Computed values

CrMn2 (P63/mmc) by r2SCAN => cell volume per atom 14.5 Å³/atom
tetragonal ScMg2In5 (I4/mmm) by r2SCAN => ε2^inter(3 eV) 12, ε2^inter(5 eV) 2.3
orthorhombic TiCu5Au6 (Immm) by r2SCAN => Cu–Au nearest-neighbor distance 2.64 Å, Ti–Au nearest-neighbor distance 2.72 Å
tetragonal Pd9ZnBi2 (P4/mmm) by r2SCAN => average QTAIM charge of Pd -0.22 e, average QTAIM charge of Zn 0.54 e, average QTAIM charge of Bi 0.73 e
monoclinic MnGa2MoO6 (C2/c) by r²SCAN+U => B/G ratio 2.87, longitudinal sound velocity vL 6.73 km/s, vt 3.28 km/s, Debye velocity 3.69 km/s, Debye temp. 483 K, κ_min 1.4 W m⁻¹ K⁻¹
orthorhombic ZrMnSi (Pnma) by r2SCAN => shear modulus μ 99.4 GPa, modulus of elasticity 237 GPa, Poisson's ratio (μ) 0.19, mass density 5.94 g/cc, bulk modulus 127 GPa, A^U 0.23
monoclinic K2Os3WO12 (Cm) by r2SCAN => W–O nearest-neighbor distance 1.82 Å, Os–O nearest-neighbor distance 1.87 Å, K–O nearest-neighbor distance 2.79 Å
LaNiAuGe2 (P4/nmm) by r2SCAN => La 5d PDOS at EF (states/eV/La atom) 0.41, La 4f PDOS at EF (states/eV/La atom) 0.085, Ni 3d PDOS at EF (states/eV/Ni atom) 0.42, Au 5d PDOS at EF (states/eV/Au atom) 0.10, Ge 4s PDOS at EF (states/eV/Ge atom) 0.046, Ge 4p PDOS at EF (states/eV/Ge atom) 0.29
NaLiIrF6 (P-31c) by r2SCAN => n-type DOS effective mass 6.6 m0, 300 K effective density of conduction-band states NC 4.3e+20 per cm³, spacing of the two lowest conduction bands in the spin channel of the CBM 0.00 eV, energy distance to the bottom of the conduction band of opposite spin 2.79 eV, mh 30 m0, hole DOS mass mdh 18 m0
Fe3Co (P-1) by r2SCAN => elastic stiffness C45 -4.0 GPa, elastic stiffness C46 -15.6 GPa, elastic stiffness C56 1.4 GPa
monoclinic Y2Co2In2C (C2/m) by r2SCAN (remark: With all its spins parallel, the crystal lies 43 meV per spin above this order in r2SCAN, which is far less than in the model. So its spins don't follow the model, and none of these values can be relied on) => mean local plus induced spin moment per Co atom 0.99 μ_B
triclinic CuTa4S8 (P-1) by r²SCAN+rVV10 => unscreened plasma frequency 2.29 eV, square root of the mean-square Fermi velocity 3.01 ×10⁵ m/s, product of electrical resistivity ρ and carrier mean free path λ 29.0 ×10⁻¹⁶ Ω m², lowest Drude plasma frequency 0.72 eV, ħω_p (max) 3.27 eV, resistivity × MFP along the best axis 14.2 ×10⁻¹⁶ Ω m²
monoclinic RbLiSrCl4 (P2_1/m) by r²SCAN+rVV10 => 4p-projected electron count per Rb site in the occupied bands 6.0, rubidium 4p band centre (filled states only, valence band top at zero) -8.58 eV, 3p-projected electron count per Cl site in the occupied bands 5.8, chlorine 3p band centre (filled states only, valence band top at zero) -1.17 eV
Ba4AgIn (P4/mmm) by r2SCAN => ε2^inter(0.5 eV) 38, ε2^inter(0.75 eV) 28, ε2^inter(1 eV) 26, ε2^inter(1.25 eV) 22, ε2^inter(1.5 eV) 14, ε2^inter(2 eV) 8.5
monoclinic Cd2P3Cl (C2/c) by r2SCAN => dE_g/dP 9.8 meV/GPa, calculated band-gap deformation potential dE_g/d ln V -0.47 eV, bulk modulus 48.1 GPa
LuPd2Si2 (I4/mmm) by r2SCAN => shear modulus μ 53.6 GPa, modulus of elasticity 143 GPa, Poisson's ratio (μ) 0.34, mass density 8.93 g/cc, bulk modulus 143 GPa, A^U 0.30
cubic K2AgFeF6 (Fm-3m) by r²SCAN+U => electric field gradient Vzz at K 0.00 ×10²¹ V/m², electric field gradient Vzz at Ag 0.16 ×10²¹ V/m², EFG asymmetry (Ag) 0.00, electric field gradient Vzz at Fe -0.018 ×10²¹ V/m², EFG asymmetry (Fe) 0.00, electric field gradient Vzz at F 7.55 ×10²¹ V/m²
Sr6N3HI2 (P-3m1) by r²SCAN+rVV10 shifted to the HSE06 gap => photon energy at which the direct absorption coefficient reaches 1 μm⁻¹ 2.90 eV, calculated absorption threshold measured from the band-gap energy 0.04 eV, photon energy at which the direct absorption coefficient reaches 10 μm⁻¹ 3.34 eV, coefficient of direct absorption for 589 nm light 0.00 per μm, maximum theoretical PV efficiency for a 0.5-micrometer-thick absorber (direct absorption only) 5.6 %
monoclinic Rb3KRh2O6 (C2/m) by r2SCAN => hole effective mass at 4° from the a axis 25 m0
rhombohedral K3Pd3As2 (R-3m) by r²SCAN+rVV10 => ε2^inter(3 eV) 4.0, ε2^inter(5 eV) 3.9
tetragonal AgMnOSe (P4/nmm) by r2SCAN => spectral position of the reflectivity minimum 630 nm, reflectivity at the dip 9 %
Ni2Zr3B2N3 (I4/mmm) by r2SCAN => absolute value of the nuclear quadrupole coupling constant of boron 0.644 MHz, highest-frequency B NQR line 0.322 MHz
tetragonal CaMg2Ga (P4/nmm) by r2SCAN => 4s-projected electron count per Ga site in the occupied bands 1.7, gallium 4s band centre (filled states only, Fermi level at zero) -6.15 eV, 4p-projected electron count per Ga site in the occupied bands 3.6, gallium 4p band centre (filled states only, Fermi level at zero) -1.77 eV
cubic Fr2SnI6 (Fm-3m) by r²SCAN+SOC => valence-band spin-splitting energy 0.00 meV, spin-splitting parameter α of the valence band 0.00 eV Å, spin-orbit-induced spin splitting in the conduction band 0.00 meV, spin-splitting parameter α of the conduction band 0.00 eV Å
tetragonal KCd2GaO4 (I-42m) by r2SCAN => absolute value of the nuclear quadrupole coupling constant of oxygen 4.44 MHz, highest-frequency O NQR line 1.33 MHz
tetragonal CrRh5Zn2 (I4/mmm) by r2SCAN => Rh–Zn nearest-neighbor distance 2.63 Å, Cr–Rh nearest-neighbor distance 2.64 Å, nearest-neighbour Rh–Rh distance 2.64 Å
orthorhombic Y2Ni4Al5 (Fmmm) by r2SCAN => R(450 nm) 48 %, R(550 nm) 48 %, R(633 nm) 51 %, R(650 nm) 51 %
tetragonal Zr5Ti4Ir4 (I4/m) by r2SCAN => unscreened free-electron (Drude) plasma energy 2.34 eV, minimum unscreened ħω_p over polarizations 2.23 eV, lowest-energy plasmon 15.94 eV, percentage of solar radiation absorbed by an opaque slab 43 %, VLT (10 nm film) 24 %, energy width ΔE of the hyperbolic window 0.00 eV
triclinic AgNp4O12 (P-1) by r2SCAN => Np–O nearest-neighbor distance 1.87 Å, Ag–O nearest-neighbor distance 2.32 Å
rhombohedral CsGdNb6Cl18 (R3) by r²SCAN+rVV10 => net spin moment 0.27 Bohr magnetons per atom
orthorhombic Sc5AsS4 (Immm) by r2SCAN => shear modulus μ 60.4 GPa, modulus of elasticity 151 GPa, Poisson's ratio (μ) 0.25, mass density 3.89 g/cc, bulk modulus 102 GPa, A^U 1.1
monoclinic Y3Zr2TaN6 (C2/m) by r2SCAN => shear modulus μ 159 GPa, modulus of elasticity 388 GPa, Poisson's ratio (μ) 0.22, mass density 7.73 g/cc, bulk modulus 227 GPa, A^U 0.09